Calculated properties

DFT (r2SCAN) gives rhombohedral ScGa(BO$_3$)$_2$ (10$\bar{1}$4) (R$\bar{3}$) an E$_{vac}$ − E$_{VBM}$ of 7.3 eV. r²SCAN+rVV10 gives orthorhombic strontium palladium antimonide (Sr$_2$Pd$_3$Sb$_3$) (Immm) a magnetization M of 0.0 μ_B/atom. DFT (r2SCAN) gives the (111) facet of cubic palladium copper antimonide (Pd$_6$CuSb) (Fm$\bar{3}$m) a surface energy γ of 1.3 J m⁻². DFT (r2SCAN) gives sodalite-type Sr$_4$Al$_6$O$_{12}$S a theoretical E$_g$ of 3.8 eV. DFT (r2SCAN) gives the (10$\bar{1}$2) facet of trigonal lanthanum aluminum silicide (La$_3$Al$_4$Si$_6$) (P$\bar{3}$m1) a surface energy γ of 0.8 J m⁻². DFT (r2SCAN) gives hexagonal Nb$_5$Si$_3$ (pentaniobium trisilicide) (P6$_3$/mcm) (species: N2) an energy release (−ΔE) on reactive uptake of N$_2$ of 3.66 eV per molecule and a first-step N$_2$ uptake by mass of 23 %. DFT (r2SCAN) gives hexagonal Ti$_2$AsS (P$\bar{6}$m2) a magnetization M of 0.3 μ_B/atom. hybrid DFT (HSE06) predicts that hexagonal praseodymium cadmium phosphide (PrCd$_3$P$_3$) (P6$_3$/mmc) (remark: without spin-orbit coupling) has a p-type Fermi surface complexity factor calculated with the HSE06 hybrid functional of 2.2, a minimum effective mass of holes over all directions at the HSE06 level of 0.34 m_0, a HSE06 hole effective mass along the heaviest direction of 0.92 m_0, a HSE06 minimum direct VB1–VB2 splitting near the VBM of 0.00 eV, an assured HSE06 complexity factor for holes of 2.2 and an assured m*$_{DOS}$,h (HSE06) of 0.73 m_0. DFT (r2SCAN) predicts that Sc3ReSi3 (Pnma) has an average energy of a set of vacancies of 2.18 eV. Experiment gives U2O5 (monoclinic) a density of 10.5 g/cm³. DFT (r2SCAN) gives monoclinic U$_2$O$_5$ (uranium pentoxide) (C2/c) a D$_{calc}$ of 8.23 g/cm³, an energy relative to competing phases of -20 meV/atom and an atomisation energy per atom of 7.12 eV atom⁻¹. hybrid DFT (HSE06) gives Ga3AlP4 (I-42m) a theoretical smallest direct gap of 2.29 eV and a theoretical band gap including spin-orbit coupling of 2.24 eV. revTPSS gives monoclinic vanadium selenide (V$_5$Se$_8$) (C2/m) (remark: the magnetic order is undecided) a magnetization M of 0.2 μ_B/atom. DFT (r2SCAN) gives tetragonal TiTcGa intermetallic (I4mm) an elastic shear modulus of 103 GPa and a Young modulus of 261 GPa. r²SCAN+rVV10 predicts that hexagonal lanthanum vanadium germanide (LaVGe$_3$) (P6$_3$/mmc) has an elastic shear modulus of 71 GPa and a Young modulus of 170 GPa. r²SCAN+U gives rhombohedral strontium nickel fluoride (SrNiF$_6$) (R$\bar{3}$m) a magnetization M of 0.0 μ_B/atom. r²SCANh predicts that monoclinic La$_7$InAl$_7$ZrO$_{24}$ (Cm) has a D$_{calc}$ of 6.50 g/cm³ and an energy relative to competing phases of 113 meV/atom.